Formula, Symmetry, Theory, Result
Ag5VS4Br2, Amm2, r2SCAN + spin-orbit coupling, spin splitting of the valence band 0.00 meV; k-linear spin-splitting coefficient of the valence band 0.10 eV Å; SOC-induced conduction-band spin splitting 0.00 meV
C9H14O5, P21, r2SCAN + spin-orbit coupling, spin splitting of the valence band 0.00 meV; SOC-induced conduction-band spin splitting 0.00 meV
K3InSb2, Ibam, r2SCAN + spin-orbit coupling, spin splitting of the valence band 0.00 meV; k-linear spin-splitting coefficient of the valence band 0.00 eV Å; SOC-induced conduction-band spin splitting 0.00 meV; conduction band spin splitting parameter α_c 0.00 eV Å
CaSnO3, P21/c, r2SCAN + spin-orbit coupling, spin splitting of the valence band 0.00 meV; k-linear spin-splitting coefficient of the valence band 0.00 eV Å; SOC-induced conduction-band spin splitting 0.00 meV; conduction band spin splitting parameter α_c 0.00 eV Å
Ba(BrO3)2, Fdd2, r2SCAN + spin-orbit coupling, spin splitting of the valence band 3 meV; SOC-induced conduction-band spin splitting 31 meV
C10H12I8N2Te, C2/c, r2SCAN + spin-orbit coupling, spin splitting of the valence band 0.00 meV; k-linear spin-splitting coefficient of the valence band 0.00 eV Å; SOC-induced conduction-band spin splitting 0.00 meV; conduction band spin splitting parameter α_c 0.00 eV Å
Rb2K3NaCl6, C2/m, r2SCAN + spin-orbit coupling, spin splitting of the valence band 0.00 meV; k-linear spin-splitting coefficient of the valence band 0.00 eV Å; SOC-induced conduction-band spin splitting 0.00 meV; conduction band spin splitting parameter α_c 0.00 eV Å
CaAl2O(BO3)2, R-3c, r2SCAN + spin-orbit coupling, spin splitting of the valence band 0.00 meV; k-linear spin-splitting coefficient of the valence band 0.00 eV Å; SOC-induced conduction-band spin splitting 0.00 meV; conduction band spin splitting parameter α_c 0.00 eV Å
BaAg2Se2, I4/mmm, r2SCAN + spin-orbit coupling, spin splitting of the valence band 0.00 meV; k-linear spin-splitting coefficient of the valence band 0.00 eV Å; SOC-induced conduction-band spin splitting 0.00 meV; conduction band spin splitting parameter α_c 0.00 eV Å
Ta2CoIrGe2, Pm, r2SCAN + spin-orbit coupling, spin splitting of the valence band 3 meV; SOC-induced conduction-band spin splitting 12 meV; conduction band spin splitting parameter α_c 0.22 eV Å
C16H16BrNO2, P-1, r2SCAN + spin-orbit coupling, spin splitting of the valence band 0.00 meV; k-linear spin-splitting coefficient of the valence band 0.00 eV Å; SOC-induced conduction-band spin splitting 0.00 meV; conduction band spin splitting parameter α_c 0.00 eV Å
Ba4As2ICl, P2/m, r2SCAN + spin-orbit coupling, spin splitting of the valence band 0.00 meV; k-linear spin-splitting coefficient of the valence band 0.00 eV Å; SOC-induced conduction-band spin splitting 0.00 meV; conduction band spin splitting parameter α_c 0.00 eV Å
K2BiIO6, Fm-3m, r2SCAN + spin-orbit coupling, spin splitting of the valence band 0.00 meV; k-linear spin-splitting coefficient of the valence band 0.00 eV Å; SOC-induced conduction-band spin splitting 0.00 meV; conduction band spin splitting parameter α_c 0.00 eV Å
C4HN5, P21/c, r2SCAN + spin-orbit coupling, spin splitting of the valence band 0.00 meV; k-linear spin-splitting coefficient of the valence band 0.00 eV Å; SOC-induced conduction-band spin splitting 0.00 meV; conduction band spin splitting parameter α_c 0.00 eV Å
RbK2BiCl6, R3, r2SCAN + spin-orbit coupling, spin splitting of the valence band 0.00 meV; SOC-induced conduction-band spin splitting 24 meV; conduction band spin splitting parameter α_c 0.15 eV Å
Rb4ICl3, I4/mmm, r2SCAN + spin-orbit coupling, spin splitting of the valence band 0.00 meV; k-linear spin-splitting coefficient of the valence band 0.00 eV Å; SOC-induced conduction-band spin splitting 0.00 meV; conduction band spin splitting parameter α_c 0.00 eV Å
La2InAlO6, P21/c, r2SCAN + spin-orbit coupling, spin splitting of the valence band 0.00 meV; k-linear spin-splitting coefficient of the valence band 0.00 eV Å; SOC-induced conduction-band spin splitting 0.00 meV; conduction band spin splitting parameter α_c 0.00 eV Å
Ge3O4, P42/mbc, r2SCAN + spin-orbit coupling, spin splitting of the valence band 0.00 meV; k-linear spin-splitting coefficient of the valence band 0.00 eV Å; SOC-induced conduction-band spin splitting 0.00 meV; conduction band spin splitting parameter α_c 0.00 eV Å
KNF6, R-3m, r2SCAN + spin-orbit coupling, spin splitting of the valence band 0.00 meV; k-linear spin-splitting coefficient of the valence band 0.00 eV Å; SOC-induced conduction-band spin splitting 0.00 meV; conduction band spin splitting parameter α_c 0.00 eV Å
LiTaTeO6, R3, r2SCAN + spin-orbit coupling, spin splitting of the valence band 3 meV; SOC-induced conduction-band spin splitting 1 meV; conduction band spin splitting parameter α_c 0.08 eV Å
α-AlH3, -, r2SCAN + spin-orbit coupling, spin splitting of the valence band 0.00 meV; k-linear spin-splitting coefficient of the valence band 0.00 eV Å; SOC-induced conduction-band spin splitting 0.00 meV; conduction band spin splitting parameter α_c 0.00 eV Å
half-Heusler VRuSb, F-43m, r2SCAN + spin-orbit coupling, spin splitting of the valence band 0.00 meV; SOC-induced conduction-band spin splitting 0.00 meV
MgSnN2, I-42d, r2SCAN + spin-orbit coupling, spin splitting of the valence band 0.00 meV; SOC-induced conduction-band spin splitting 0.00 meV
GaSb3Se6, Cmc21, r2SCAN + spin-orbit coupling, spin splitting of the valence band 58 meV; k-linear spin-splitting coefficient of the valence band 0.40 eV Å; SOC-induced conduction-band spin splitting 18 meV; conduction band spin splitting parameter α_c 0.32 eV Å